Computed values

We ran GGA-PBEsol on Ru<sub>4</sub>NbTaTi<sub>2</sub> (P4/mmm, No. 123) ((001)-plane biaxial strain: +0.8%) and found that its strain perpendicular to the (001) plane is -0.949 %.

We ran GGA-PBEsol on Hg<sub>4</sub>S<sub>3</sub>Te (I-42m, No. 121) ((001)-plane biaxial strain: -1.2%) and found that its strain perpendicular to the (001) plane is 1.791 %.

When t-zirconium(IV) oxide ((001)-plane biaxial strain: -2%) is calculated with GGA-PBE, the strain perpendicular to the (001) plane is 0.974 %.

We ran GGA-PBE on kesterite copper magnesium tin sulfide ((001)-plane biaxial strain: +1%) and found that its strain perpendicular to the (001) plane is -1.272 %.

When CrKAs<sub>2</sub>O<sub>7</sub> (C2, No. 5) ((001)-plane biaxial strain: -1.5%) is calculated with GGA-PBEsol (remark: doubtful: the cells may differ in a second way, such as a distortion that only some of them made, so their differences needn't come from the stated change), the strain perpendicular to the (001) plane is 5.769 %.

We ran GGA-PBEsol on Ni<sub>3</sub>Co<sub>3</sub>Fe<sub>2</sub> (P4mm, No. 99) ((001)-plane biaxial strain: -1.5%) and found that its strain perpendicular to the (001) plane is 1.823 %.

We ran GGA-PBE on HfTi2N3 (I4/mmm) (+1.5% biaxial strain in the (001) plane) and found that its strain perpendicular to the (001) plane is -0.624 %.

We ran GGA-PBEsol on Zr<sub>2</sub>N (P4<sub>2</sub>/mnm, No. 136) ((001)-plane biaxial strain: -1.5%) and found that its strain perpendicular to the (001) plane is 0.896 %.

We ran GGA-PBEsol on Cu (Fm-3m) (-1% biaxial strain in the (001) plane) (remark: doubtful) and found that its strain perpendicular to the (001) plane is 1.601 %.

We ran GGA-PBE on TiWCo6 (P4/mmm) (+1.5% biaxial strain in the (001) plane) and found that its strain perpendicular to the (001) plane is -1.404 %.

When InSc<sub>2</sub>BiN<sub>4</sub> (P4/mmm, No. 123) ((001)-plane biaxial strain: -1%) is calculated with GGA-PBEsol, the strain perpendicular to the (001) plane is 0.641 %.

We ran GGA-PBEsol on In<sub>2</sub>CuLiSe<sub>4</sub> (I-4, No. 82) ((001)-plane biaxial strain: -1%) and found that its strain perpendicular to the (001) plane is 1.254 %.

We ran GGA-PBEsol on NbSF<sub>2</sub> (P4/mmm, No. 123) ((001)-plane biaxial strain: -4.5%) and found that its strain perpendicular to the (001) plane is 0.547 %.

When Cd3F2Br4 (I4/mmm) (+0.8% biaxial strain in the (001) plane) is calculated with GGA-PBEsol, the strain perpendicular to the (001) plane is -0.195 %.

When lead zirconate titanate 50/50 (P4mm, No. 99) ((001)-plane biaxial strain: -2%) is calculated with GGA-PBE, the strain perpendicular to the (001) plane is 6.373 %.

When SmRuSi (P4/nmm) (+2.4% biaxial strain in the (001) plane) is calculated with GGA-PBEsol, the strain perpendicular to the (001) plane is -1.990 %.

When Ti<sub>2</sub>HfSr<sub>3</sub>O<sub>9</sub> (P4/mmm, No. 123) ((001)-plane biaxial strain: -1%) is calculated with GGA-PBE, the strain perpendicular to the (001) plane is 0.548 %.

We ran GGA-PBE on Si<sub>3</sub>Sn (P-4m2, No. 115) ((001)-plane biaxial strain: -0.8%) and found that its strain perpendicular to the (001) plane is 0.630 %.

When tetragonal lanthanum orthoniobate ((001)-plane biaxial strain: +1%) is calculated with GGA-PBE, the strain perpendicular to the (001) plane is -0.882 %.

When Zr2Ga3Al3 (I-4m2) (-1.6% biaxial strain in the (001) plane) is calculated with GGA-PBEsol, the strain perpendicular to the (001) plane is 0.780 %.

When HfZr2TiO8 (P-42m) (-1.5% biaxial strain in the (001) plane) is calculated with GGA-PBE, the strain perpendicular to the (001) plane is 1.312 %.

When CuAu-ordered GaAlN2 (P-4m2) (-1% biaxial strain in the (001) plane) is calculated with GGA-PBE, the strain perpendicular to the (001) plane is 1.040 %.

We ran GGA-PBE on rutile tin(IV) oxide ((001)-plane biaxial strain: +3%) and found that its strain perpendicular to the (001) plane is -1.776 %.

When Cd2ZnSe3 (I-4m2) (-2% biaxial strain in the (001) plane) is calculated with GGA-PBE, the strain perpendicular to the (001) plane is 2.503 %.

We ran GGA-PBE on NbTaK<sub>2</sub>O<sub>6</sub> (P4mm, No. 99) ((001)-plane biaxial strain: -1.6%) and found that its strain perpendicular to the (001) plane is 2.928 %.

We ran GGA-PBEsol on CdIn2Se4 (I-42m) (+2.4% biaxial strain in the (001) plane) and found that its strain perpendicular to the (001) plane is -2.767 %.

When ZrNbCN (P4mm) (-1.5% biaxial strain in the (001) plane) is calculated with GGA-PBE, the strain perpendicular to the (001) plane is 0.636 %.

When molybdenum monoarsenide (I4<sub>1</sub>md, No. 109) ((001)-plane biaxial strain: +1%) is calculated with GGA-PBEsol, the strain perpendicular to the (001) plane is -1.119 %.

When HfTiO4 (I-4m2) (+1.6% biaxial strain in the (001) plane) is calculated with LDA, the strain perpendicular to the (001) plane is -2.093 %.

When Zr<sub>2</sub>HfGeO<sub>8</sub> (I-4, No. 82) ((001)-plane biaxial strain: -1%) is calculated with GGA-PBEsol, the strain perpendicular to the (001) plane is 0.705 %.

We ran GGA-PBEsol on defect chalcopyrite ZnGa2Se4 (I-4) (+2% biaxial strain in the (001) plane) and found that its strain perpendicular to the (001) plane is -2.003 %.

We ran GGA-PBE on chalcopyrite silver gallium disulfide ((001)-plane biaxial strain: -1%) and found that its strain perpendicular to the (001) plane is 1.391 %.